Computed values

Task: estimate the r2SCAN+rVV10 result for the (100) face of PtTe₄ (P2/m).
Answer: surface energy 0.31 J/m2

Task: estimate the DFT-r2SCAN result for the (331) face of W₃NiGa₂C (Fd3̄m) (spin polarization neglected).
Answer: surface energy 2.38 J/m2

Task: estimate the r2SCAN+U+rVV10 result for the (101) face of Na₂FeO₄ (Cmcm).
Answer: surface energy 0.58 J/m2

Q: What does DFT-r2SCAN give for the (101) face of Ca₂PdO₃ (Immm)?
A: The surface energy is 1.03 J/m2.

Task: estimate the DFT-r2SCAN result for the (10-10) surface of Nb5WOs2 (P3121).
Answer: surface energy 3.06 J/m2

Task: estimate the DFT-PBEsol result for the (011̄8) face of KLaTh₂Te₄ (R3̄m).
Answer: surface energy 0.48 J/m2

Task: estimate the r2SCAN+rVV10 result for the (001) face of CsScTe₄ (P4/nbm) (remark: may be polar).
Answer: surface energy 0.64 J/m2

Task: estimate the DFT-r2SCAN result for the (110) surface of RbAlAs2S5 (P1).
Answer: surface energy 0.42 J/m2

Q: What does DFT-r2SCAN give for the (13-3) surface of GaAl2P3 (Cc)?
A: The surface energy is 1.00 J/m2.

Task: estimate the r2SCAN+rVV10 result for the (100) face of Cs₂PdBi₂ (Cmce).
Answer: surface energy 0.28 J/m2

Q: What does DFT-r2SCAN give for the (001) face of ordered Ti₂In₀.₅Al₀.₅N (Pmmn)?
A: The surface energy is 1.64 J/m2.

Task: estimate the DFT-r2SCAN result for the (110) surface of Pb2Ru2O7 (Fd-3m) (remark: perhaps lowered by a distortion).
Answer: surface energy 0.87 J/m2

Task: estimate the DFT-r2SCAN result for the (111) face of Ac₃AlO₆ (P2₁/c).
Answer: surface energy 0.74 J/m2

Task: estimate the DFT-PBEsol result for the (001) face of Ta₃₅WN₁₈ (Cm).
Answer: surface energy 3.12 J/m2

Q: What does DFT-r2SCAN give for the (001) face of LaRuPtSi₂ (P4/nmm)?
A: The surface energy is 1.48 J/m2.

Task: estimate the DFT-r2SCAN result for the (118) face of Ti₂Mo₂Ru (I4/mmm).
Answer: surface energy 2.97 J/m2

Task: estimate the DFT-r2SCAN result for the (101̄1) face of TiMo₃C₄ (R3m).
Answer: surface energy 3.42 J/m2

Task: estimate the DFT-r2SCAN result for the (101̄1) face of Zr₃₀In₅BBi₁₈ (P3̄1m).
Answer: surface energy 1.19 J/m2

Task: estimate the DFT-r2SCAN result for the (101̄) face of Tb₂SiO₅ (P2₁/c).
Answer: surface energy 0.91 J/m2

Task: estimate the DFT-r2SCAN result for the (11-1) surface of PtIn (C2/m).
Answer: surface energy 1.07 J/m2

Task: estimate the DFT-r2SCAN result for the (110) face of Tm₂CuAl (P4/mmm).
Answer: surface energy 1.27 J/m2

Q: What does r2SCAN+U give for the (100) face of pyrochlore Mn₂Sb₂O₇?
A: The surface energy is 0.92 J/m2.

Q: What does DFT-r2SCAN give for the (111) surface of Mg2Si (Fm-3m)?
A: The surface energy is 0.67 J/m2.

Task: estimate the r2SCAN+rVV10 result for the (112) face of Mg₅Bi₂Te₂ (I4̄2d) (remark: may be polar).
Answer: surface energy 0.65 J/m2